Formula & Symmetry & Functional & Largest long-lived d-shell local moment in the paramagnetic state [μ_B] & Maximum instantaneous local moment of a d shell [μ_B] & m*/m_band \\
\hline
MoZn2Al & P4/mmm & PBEsol+DMFT & 0.286 & 1.704 & 1.213 \\